First-principles data

formula	symmetry	case	functional	remark	result
BaAu	P6_3/mmc	-	HSE06 hybrid DFT	-	calculated band gap Eg 0.0 eV
Ge2S3Te	P3m1	-	rVV10	without LO-TO splitting	highest phonon wavenumber at q = 0 (without LO–TO splitting) 358 cm^-1
Cu2GaBTe4	I-4	-1% uniaxial strain along [100]	DFT (PBEsol)	-	calculated Eg^dir 0.914 eV
MoAl4	I4/m	-	mBEEF	-	DOS within ~0.2 eV of EF 0.496 states/eV per atom
Pt3Hg2	P-3m1	-	r2SCAN meta-GGA	-	D_calc 19.03 g/cm^3; average nearest-neighbor distance 2.836 Å; a-axis lattice constant 2.955 Å; length of lattice vector c 11.39 Å; average Hg-site bond length (12 nearest neighbors) 2.904 Å
Pb3GeSSe3	Cm	-	HSE06 hybrid DFT	-	D_calc 7.270 g/cm^3; average nearest-neighbor distance 2.791 Å; a-axis lattice constant 14.35 Å; unit-cell edge length b 4.215 Å; length of lattice vector c 7.358 Å; β angle of the conventional unit cell 98.65 °
TiAl3-type Pd3In	I4/mmm	at 2.5 GPa	WC	-	DOS within ~0.2 eV of EF 0.431 states/eV per atom; mean magnitude of the group velocity on the Fermi surface 6.113 10⁵ m/s
HfPd	Cmcm	-	r2SCAN meta-GGA	without LO-TO splitting	highest phonon wavenumber at q = 0 (without LO–TO splitting) 178 cm^-1